Computed values

Crystal	Symmetry	Case	Method	Remark	Result
CsN2H5	Pnma	electrons as charge carriers	r²SCAN+SOC	-	thermoelectric power at 900 K and a carrier density of 1e+18 cm⁻³ -526 μV K⁻¹; thermoelectric power at 900 K and a carrier density of 1e+19 cm⁻³ -329 μV K⁻¹; thermoelectric power at 900 K and a carrier density of 1e+20 cm⁻³ -150 μV K⁻¹
ZnTiS3O12	R3c	holes	r²SCAN+SOC	The holes are so heavy that they may hop rather than move in bands, which the calculation assumes	thermoelectric power at 900 K and a carrier density of 1e+18 cm⁻³ 874 μV K⁻¹; thermoelectric power at 900 K and a carrier density of 1e+19 cm⁻³ 676 μV K⁻¹; thermoelectric power at 900 K and a carrier density of 1e+20 cm⁻³ 478 μV K⁻¹; thermoelectric power at 900 K and a carrier density of 1e+21 cm⁻³ 277 μV K⁻¹
Sb4Se3	R-3m	holes	HSE06+SOC	-	thermoelectric power at 900 K and a carrier density of 1e+18 cm⁻³ 3 μV K⁻¹; thermoelectric power at 900 K and a carrier density of 1e+19 cm⁻³ 17 μV K⁻¹; thermoelectric power at 900 K and a carrier density of 1e+20 cm⁻³ 96 μV K⁻¹; thermoelectric power at 900 K and a carrier density of 1e+21 cm⁻³ 40 μV K⁻¹
SmBi2O4Cl	P4/mmm	holes	HSE	-	thermoelectric power at 900 K and a carrier density of 1e+18 cm⁻³ 737 μV K⁻¹; thermoelectric power at 900 K and a carrier density of 1e+19 cm⁻³ 539 μV K⁻¹; thermoelectric power at 900 K and a carrier density of 1e+20 cm⁻³ 343 μV K⁻¹; thermoelectric power at 900 K and a carrier density of 1e+21 cm⁻³ 167 μV K⁻¹
Cr2SrRb2O8	R-3m	electrons as charge carriers	HSE06+SOC	-	thermoelectric power at 900 K and a carrier density of 1e+18 cm⁻³ -820 μV K⁻¹; thermoelectric power at 900 K and a carrier density of 1e+19 cm⁻³ -622 μV K⁻¹; thermoelectric power at 900 K and a carrier density of 1e+20 cm⁻³ -424 μV K⁻¹; thermoelectric power at 900 K and a carrier density of 1e+21 cm⁻³ -226 μV K⁻¹
Ca(PF6)F	P-1	electrons	r²SCAN+SOC	-	thermoelectric power at 900 K and a carrier density of 1e+18 cm⁻³ -584 μV K⁻¹; thermoelectric power at 900 K and a carrier density of 1e+19 cm⁻³ -387 μV K⁻¹; thermoelectric power at 900 K and a carrier density of 1e+20 cm⁻³ -198 μV K⁻¹; thermoelectric power at 900 K and a carrier density of 1e+21 cm⁻³ -59 μV K⁻¹
Pb8InRb5	R-3m	electrons as charge carriers	HSE06+SOC	-	thermoelectric power at 900 K and a carrier density of 1e+18 cm⁻³ -42 μV K⁻¹; thermoelectric power at 900 K and a carrier density of 1e+19 cm⁻³ -165 μV K⁻¹; thermoelectric power at 900 K and a carrier density of 1e+20 cm⁻³ -264 μV K⁻¹; thermoelectric power at 900 K and a carrier density of 1e+21 cm⁻³ -87 μV K⁻¹
copper tungsten selenide	P-42m	holes	HSE06+SOC	-	thermoelectric power at 900 K and a carrier density of 1e+18 cm⁻³ 734 μV K⁻¹; thermoelectric power at 900 K and a carrier density of 1e+19 cm⁻³ 536 μV K⁻¹; thermoelectric power at 900 K and a carrier density of 1e+20 cm⁻³ 340 μV K⁻¹; thermoelectric power at 900 K and a carrier density of 1e+21 cm⁻³ 156 μV K⁻¹
PtCdF6	R-3	holes	r²SCAN+SOC	The holes are so heavy that they may hop rather than move in bands, which the calculation assumes	thermoelectric power at 900 K and a carrier density of 1e+18 cm⁻³ 846 μV K⁻¹; thermoelectric power at 900 K and a carrier density of 1e+19 cm⁻³ 648 μV K⁻¹; thermoelectric power at 900 K and a carrier density of 1e+20 cm⁻³ 449 μV K⁻¹; thermoelectric power at 900 K and a carrier density of 1e+21 cm⁻³ 246 μV K⁻¹
AgO	I41/a	electrons	HSE06+SOC	-	thermoelectric power at 900 K and a carrier density of 1e+18 cm⁻³ -228 μV K⁻¹; thermoelectric power at 900 K and a carrier density of 1e+19 cm⁻³ -487 μV K⁻¹; thermoelectric power at 900 K and a carrier density of 1e+20 cm⁻³ -329 μV K⁻¹; thermoelectric power at 900 K and a carrier density of 1e+21 cm⁻³ -138 μV K⁻¹
covellite CuS	P63/mmc	electrons	HSE06+SOC	-	thermoelectric power at 900 K and a carrier density of 1e+18 cm⁻³ 15 μV K⁻¹; thermoelectric power at 900 K and a carrier density of 1e+19 cm⁻³ 15 μV K⁻¹; thermoelectric power at 900 K and a carrier density of 1e+20 cm⁻³ 16 μV K⁻¹; thermoelectric power at 900 K and a carrier density of 1e+21 cm⁻³ 19 μV K⁻¹
Ir5Hf3B2	P4/mbm	electrons as charge carriers	HSE06+SOC	-	thermoelectric power at 900 K and a carrier density of 1e+18 cm⁻³ -2 μV K⁻¹; thermoelectric power at 900 K and a carrier density of 1e+19 cm⁻³ -2 μV K⁻¹; thermoelectric power at 900 K and a carrier density of 1e+20 cm⁻³ -2 μV K⁻¹; thermoelectric power at 900 K and a carrier density of 1e+21 cm⁻³ 0 μV K⁻¹
Th3P4-type trihafnium tetranitride	-	holes	HSE06+SOC	-	thermoelectric power at 900 K and a carrier density of 1e+18 cm⁻³ 662 μV K⁻¹; thermoelectric power at 900 K and a carrier density of 1e+19 cm⁻³ 465 μV K⁻¹; thermoelectric power at 900 K and a carrier density of 1e+20 cm⁻³ 272 μV K⁻¹; thermoelectric power at 900 K and a carrier density of 1e+21 cm⁻³ 121 μV K⁻¹
CaPdP2O7	Imma	electrons	r²SCAN+SOC	The undoped crystal's own electrons and holes change the coefficient by 10 μV/K or more up to 10¹⁹ per cm³ at 600 K and up to 10²⁰ at 900 K, and the second set's often at heavier doping and lower temperature too. Those values, of which some even have their sign reversed, hang on the gap, and on giving electrons and holes the same relaxation time. r2SCAN usually makes a gap too narrow. HSE06 gives these bands a gap of 2.38 eV	thermoelectric power at 900 K and a carrier density of 1e+18 cm⁻³ 424 μV K⁻¹; thermoelectric power at 900 K and a carrier density of 1e+19 cm⁻³ 329 μV K⁻¹; thermoelectric power at 900 K and a carrier density of 1e+20 cm⁻³ -286 μV K⁻¹; thermoelectric power at 900 K and a carrier density of 1e+21 cm⁻³ -166 μV K⁻¹
Ba2AuSb	Fm-3m	electrons	HSE06+SOC	-	thermoelectric power at 900 K and a carrier density of 1e+18 cm⁻³ -416 μV K⁻¹; thermoelectric power at 900 K and a carrier density of 1e+19 cm⁻³ -438 μV K⁻¹; thermoelectric power at 900 K and a carrier density of 1e+20 cm⁻³ -251 μV K⁻¹; thermoelectric power at 900 K and a carrier density of 1e+21 cm⁻³ -98 μV K⁻¹
AlAuMg2Se4	I-42m	electrons as charge carriers	HSE06+SOC	-	thermoelectric power at 900 K and a carrier density of 1e+18 cm⁻³ -418 μV K⁻¹; thermoelectric power at 900 K and a carrier density of 1e+19 cm⁻³ -227 μV K⁻¹; thermoelectric power at 900 K and a carrier density of 1e+20 cm⁻³ -81 μV K⁻¹
ZnAgPS4	I-4	holes	HSE06+SOC	-	thermoelectric power at 900 K and a carrier density of 1e+18 cm⁻³ 773 μV K⁻¹; thermoelectric power at 900 K and a carrier density of 1e+19 cm⁻³ 575 μV K⁻¹; thermoelectric power at 900 K and a carrier density of 1e+20 cm⁻³ 378 μV K⁻¹; thermoelectric power at 900 K and a carrier density of 1e+21 cm⁻³ 194 μV K⁻¹
Sn2InBr5	I4/mcm	holes	HSE06+SOC	-	thermoelectric power at 900 K and a carrier density of 1e+18 cm⁻³ 746 μV K⁻¹; thermoelectric power at 900 K and a carrier density of 1e+19 cm⁻³ 547 μV K⁻¹; thermoelectric power at 900 K and a carrier density of 1e+20 cm⁻³ 349 μV K⁻¹; thermoelectric power at 900 K and a carrier density of 1e+21 cm⁻³ 151 μV K⁻¹
NiMgSrH4	P213	electrons as charge carriers	r²SCAN+SOC	-	thermoelectric power at 900 K and a carrier density of 1e+18 cm⁻³ -805 μV K⁻¹; thermoelectric power at 900 K and a carrier density of 1e+19 cm⁻³ -607 μV K⁻¹; thermoelectric power at 900 K and a carrier density of 1e+20 cm⁻³ -408 μV K⁻¹; thermoelectric power at 900 K and a carrier density of 1e+21 cm⁻³ -210 μV K⁻¹
LiMnO4·3H2O	P63mc	holes	r²SCAN+SOC	The holes are so heavy that they may hop rather than move in bands, which the calculation assumes	thermoelectric power at 900 K and a carrier density of 1e+18 cm⁻³ 901 μV K⁻¹; thermoelectric power at 900 K and a carrier density of 1e+19 cm⁻³ 702 μV K⁻¹; thermoelectric power at 900 K and a carrier density of 1e+20 cm⁻³ 504 μV K⁻¹; thermoelectric power at 900 K and a carrier density of 1e+21 cm⁻³ 304 μV K⁻¹
Ca3P6O6N8	P-3	holes	r²SCAN+SOC	-	thermoelectric power at 900 K and a carrier density of 1e+18 cm⁻³ 713 μV K⁻¹; thermoelectric power at 900 K and a carrier density of 1e+19 cm⁻³ 515 μV K⁻¹; thermoelectric power at 900 K and a carrier density of 1e+20 cm⁻³ 316 μV K⁻¹; thermoelectric power at 900 K and a carrier density of 1e+21 cm⁻³ 121 μV K⁻¹
CuYBaTeSe2	Cmcm	electrons as charge carriers	r²SCAN+SOC	The undoped crystal's own electrons and holes change the coefficient by 10 μV/K or more up to 10¹⁸ per cm³ at 900 K, and the second set's often at heavier doping and lower temperature too. Those values hang on the gap, and on giving electrons and holes the same relaxation time. r2SCAN usually makes a gap too narrow. HSE06 gives these bands a gap of 1.32 eV	thermoelectric power at 900 K and a carrier density of 1e+18 cm⁻³ -519 μV K⁻¹; thermoelectric power at 900 K and a carrier density of 1e+19 cm⁻³ -395 μV K⁻¹; thermoelectric power at 900 K and a carrier density of 1e+20 cm⁻³ -205 μV K⁻¹; thermoelectric power at 900 K and a carrier density of 1e+21 cm⁻³ -65 μV K⁻¹
TiP2O7	Pa-3	holes	HSE06+SOC	The holes are so heavy that they may hop rather than move in bands, which the calculation assumes	thermoelectric power at 900 K and a carrier density of 1e+18 cm⁻³ 869 μV K⁻¹; thermoelectric power at 900 K and a carrier density of 1e+19 cm⁻³ 671 μV K⁻¹; thermoelectric power at 900 K and a carrier density of 1e+20 cm⁻³ 472 μV K⁻¹; thermoelectric power at 900 K and a carrier density of 1e+21 cm⁻³ 274 μV K⁻¹
yttrium polyphosphate	Cc	electrons as charge carriers	HSE06+SOC	-	thermoelectric power at 900 K and a carrier density of 1e+18 cm⁻³ -560 μV K⁻¹; thermoelectric power at 900 K and a carrier density of 1e+19 cm⁻³ -363 μV K⁻¹; thermoelectric power at 900 K and a carrier density of 1e+20 cm⁻³ -177 μV K⁻¹
barium zirconium oxide	I4/mcm	electrons as charge carriers	HSE06+SOC	-	thermoelectric power at 900 K and a carrier density of 1e+18 cm⁻³ -688 μV K⁻¹; thermoelectric power at 900 K and a carrier density of 1e+19 cm⁻³ -490 μV K⁻¹; thermoelectric power at 900 K and a carrier density of 1e+20 cm⁻³ -296 μV K⁻¹; thermoelectric power at 900 K and a carrier density of 1e+21 cm⁻³ -128 μV K⁻¹
SnPd5Si	P4/mmm	electrons as charge carriers	r²SCAN+SOC	The undoped crystal's own electrons and holes change the coefficient by 10 μV/K or more up to 10²¹ per cm³ at 300 K, up to 10²¹ at 600 K and up to 10²¹ at 900 K, and the second set's often at heavier doping and lower temperature too. Those values, of which some even have their sign reversed, hang on the overlap, and on giving electrons and holes the same relaxation time	thermoelectric power at 900 K and a carrier density of 1e+18 cm⁻³ 9 μV K⁻¹; thermoelectric power at 900 K and a carrier density of 1e+19 cm⁻³ 9 μV K⁻¹; thermoelectric power at 900 K and a carrier density of 1e+20 cm⁻³ 7 μV K⁻¹; thermoelectric power at 900 K and a carrier density of 1e+21 cm⁻³ -4 μV K⁻¹
CaSr2P4	Fdd2	holes	HSE06+SOC	-	thermoelectric power at 900 K and a carrier density of 1e+18 cm⁻³ 756 μV K⁻¹; thermoelectric power at 900 K and a carrier density of 1e+19 cm⁻³ 562 μV K⁻¹; thermoelectric power at 900 K and a carrier density of 1e+20 cm⁻³ 364 μV K⁻¹; thermoelectric power at 900 K and a carrier density of 1e+21 cm⁻³ 166 μV K⁻¹
K3Sb2N2O6F7	C2/m	holes	r²SCAN+SOC	The holes are so heavy that they may hop rather than move in bands, which the calculation assumes	thermoelectric power at 900 K and a carrier density of 1e+18 cm⁻³ 824 μV K⁻¹; thermoelectric power at 900 K and a carrier density of 1e+19 cm⁻³ 625 μV K⁻¹; thermoelectric power at 900 K and a carrier density of 1e+20 cm⁻³ 427 μV K⁻¹; thermoelectric power at 900 K and a carrier density of 1e+21 cm⁻³ 229 μV K⁻¹
Nb2O5	C2	electrons	r²SCAN+SOC	-	thermoelectric power at 900 K and a carrier density of 1e+18 cm⁻³ -749 μV K⁻¹; thermoelectric power at 900 K and a carrier density of 1e+19 cm⁻³ -551 μV K⁻¹; thermoelectric power at 900 K and a carrier density of 1e+20 cm⁻³ -355 μV K⁻¹; thermoelectric power at 900 K and a carrier density of 1e+21 cm⁻³ -176 μV K⁻¹
Y4Te3S4	C2/m	electrons	HSE06+SOC	-	thermoelectric power at 900 K and a carrier density of 1e+18 cm⁻³ -706 μV K⁻¹; thermoelectric power at 900 K and a carrier density of 1e+19 cm⁻³ -508 μV K⁻¹; thermoelectric power at 900 K and a carrier density of 1e+20 cm⁻³ -311 μV K⁻¹; thermoelectric power at 900 K and a carrier density of 1e+21 cm⁻³ -113 μV K⁻¹
ZnHfN2	I41/amd	holes	r²SCAN+SOC	-	thermoelectric power at 900 K and a carrier density of 1e+18 cm⁻³ 704 μV K⁻¹; thermoelectric power at 900 K and a carrier density of 1e+19 cm⁻³ 506 μV K⁻¹; thermoelectric power at 900 K and a carrier density of 1e+20 cm⁻³ 310 μV K⁻¹; thermoelectric power at 900 K and a carrier density of 1e+21 cm⁻³ 127 μV K⁻¹
AgGaTeSe	Cc	electrons	HSE06+SOC	-	thermoelectric power at 900 K and a carrier density of 1e+18 cm⁻³ -364 μV K⁻¹; thermoelectric power at 900 K and a carrier density of 1e+19 cm⁻³ -181 μV K⁻¹; thermoelectric power at 900 K and a carrier density of 1e+20 cm⁻³ -68 μV K⁻¹